Simulation summary

Formula	Space group	System	Theory	Result
Ag3 As1 Se3	R3c, #161	under an applied pressure of 6 GPa	r2SCAN	change in volume -13.44 %
Os2B3C	Pmn21	-	LDA	density of states within about 0.4 eV of the Fermi level 0.376 states/eV per atom
PtCu3Al8	C222	-	RPBE	density of states within about 0.4 eV of the Fermi level 0.368 states/eV per atom
Pt5 S4	P2<sub>1</sub>/c, #14	-	r2SCAN	mean distance from the S site to its 4 nearest neighbours 2.399 Å
ordered InSe<sub>0.625</sub>S<sub>0.375</sub>	P3m1, #156	-	PBE+D3(BJ)	hole mass (harmonic mean over directions) 0.137 m_e; shear modulus (Hill average) 15.47 GPa; Young's modulus (Hill average) 39.20 GPa; elastic constant C11 66.89 GPa; elastic constant C12 23.13 GPa
ordered LiFeP<sub>0.5</sub>As<sub>0.5</sub>	P4mm, #99	-2.25% [001] uniaxial strain	TPSS	density of states within about 0.2 eV of the Fermi level 0.550 states/eV per atom
Cu2 Pt1 Rh1	R3m, #160	-	SevenNet-l3i5 (machine-learned potential)	lowest optical phonon at the zone centre (negative if imaginary) 65.00 cm⁻¹
hexagonal CsMgCl3	P63/mmc	+1% biaxial strain in the (0001) plane	LDA	electron effective mass 0.34 m_e